First-principles data

## Fe$_{5}$Si (#164), +0.5% biaxial strain in the (0001) plane
PBEsol results
out-of-plane strain ε$_{⊥}$ for the (0001) orientation: -0.307 %

## Ag$_{2}$CuAl (#123)
EAM (force field) results
lowest Γ-point phonon frequency excluding acoustic modes (imaginary reported as negative): 108.2 1/cm

## FeNi7 (P-6m2)
r2SCAN results
density of electronic states g(E) within roughly 0.2 eV on either side of the Fermi level: 1.226 states/eV per atom
DOS spin polarization near E$_{F}$: -77.53 %
maximum site-projected spin moment: 3.179 Bohr magnetons
orbital contribution to the magnetic moment of the most magnetic element: 0.053 Bohr magnetons

## Ag6SnSO8 (I41/amd), +2% biaxial strain in the (110) plane, other dimensions held
MACE-MPA-0 (machine-learned potential) results
E$_{strain}$: 4.114 meV/atom
mean in-plane stress (negative in compression): 2.009 GPa

## C$_{2}$H$_{8}$MgN$_{2}$O$_{4}$Se$_{2}$ (#14), at 8 GPa
r2SCAN+rVV10 results
V/N: 10 Å3/atom

## GeSe2 (I-42d), at 4 GPa
LDA results
m$_{h}$* (harmonic average over directions): 0.253 m0

## Pt$_{3}$CuGe$_{6}$ (#166)
PET-OMat-S (machine-learned potential) results
incompressibility: 111 GPa

## ZrIr$_{6}$Al (#123), +1% uniaxial strain along [001]
HSE06 results
theoretical energy band gap: 0.0 eV

## xenon (#194)
HSE06+D3 results
V/N: 72 Å3/atom

## FrRb2SbTe4 (I-42m)
HSE06 results
ρ: 4.497 g cm⁻³
nearest-neighbor distance averaged over all atoms: 3.101 Å
a-axis lattice constant: 8.965 Å
c: 9.428 Å
mean Sb-site bond distance (CN = 4): 2.727 Å

## BaLiBi (#194)
r2SCAN results
average electron effective mass: 0.36 m0

## Hf$_{3}$TiRh$_{4}$Si$_{4}$ (#6)
r2SCAN results
density of electronic states g(E) within roughly 0.4 eV on either side of the Fermi level: 0.610 states/eV per atom

## BaLaFeO$_{4}$ (#107)
PBEsol results
density of electronic states g(E) within roughly 0.2 eV on either side of the Fermi level: 0.309 states/eV per atom
DOS spin polarization near E$_{F}$: -69.37 %
maximum site-projected spin moment: 2.873 Bohr magnetons

## Sc$_{2}$CuO$_{4}$ (#139)
PBEsol+DMFT results
maximum PM-phase persistent d-shell moment: 0.235 Bohr magnetons
max. d-shell μ$_{inst}$: 0.808 Bohr magnetons
QP mass enhancement: 2.168

## CaLa3Pt2Si2 (Cm)
HSE06 results
remark: doubtful: it includes the strain energy of another functional's geometry
ΔH$_{f}$: -1.0 eV/atom

## TiPd$_{2}$Cu$_{4}$ (#12), on the lattice of TiPd2Au4
LDA results
density of electronic states g(E) within roughly 0.2 eV on either side of the Fermi level: 0.494 states/eV per atom